First-principles data

Calculations on the (110) surface of Sc5RuPd4 (space group P4/mmm) (6.9 Å film) with vdW-DF-C09 yield a WF of 3.45 eV.
Calculations on a (100) slab of TaNi$_{4}$Ga (space group C2/m) (4.2 Å thick film) with GGA-PBEsol yield a WF of 4.71 eV.
Calculations on a slab model of the (11$\bar{2}$0) surface of NiCuAl$_{3}$ (approximately 8 Å thick) with LDA yield a WF of 4.26 eV.
Calculations on a (110) slab of MoPt$_{3}$Cu$_{2}$ (space group P4/mmm) (11.7 Å thick film) with GGA-PBEsol yield a WF of 5.14 eV.
With rVV10, we obtain for a (10$\bar{1}$0) slab of UAu$_{2}$ (space group P6/mmm) (16.6 Å thick film) (remark: not the ground state) a WF of 4.94 eV.
Calculations on a sheet of TaPtSe5 (space group Cmcm) (1 layer) with LDA yield a WF of 5.61 eV.
Calculations on a (100) film of AuGeTe4 (about 10 Å thick (on the ordered crystal's own axes)) with HSEsol+SOC yield a WF of 5.01 eV.
Calculations on a (11$\bar{2}$0) slab of V$_{4}$N$_{2}$PAs (space group P$\bar{6}$m2) (4.5 Å thick film) with GGA-PBEsol yield a WF of 4.38 eV.
Calculations on a (10$\bar{1}$0) slab of Ba$_{2}$MgAu$_{6}$Si (space group R$\bar{3}$m) (7.8 Å thick film) with GGA-PBEsol yield a WF of 3.66 eV.
With vdW-DF3-opt1, we obtain for a (110) slab of Ru$_{2}$PtNiAl$_{4}$ (space group P4/mmm) (10.6 Å thick film) a WF of 5.05 eV.
With HSE, we obtain for a slab model of the (101) surface of MgSc$_{4}$Ag (~13 Å thick, outermost Sc replaced by Zr) a WF of 3.38 eV.
Calculations on the (10-11) surface of Nb7Ir6 (space group R-3m) (8.9 Å film) with LDA yield a WF of 4.33 eV.
Calculations on a (110) slab of TiNb$_{3}$ (space group Fm$\bar{3}$m) (18.4 Å thick film) with r2SCAN+SOC yield a WF of 4.56 eV.
With GGA-PBEsol, we obtain for a (100) slab of GdScSi (space group I4/mmm) (8.3 Å thick film) a WF of 3.31 eV.
With LDA, we obtain for a (110) slab of LiMgPdSn (space group F$\bar{4}$3m) (6.8 Å thick film) a WF of 4.07 eV.
With r2SCAN+rVV10, we obtain for a (101) slab of NiAuIn$_{4}$ (space group P4/mmm) (7.3 Å thick film) a WF of 4.27 eV.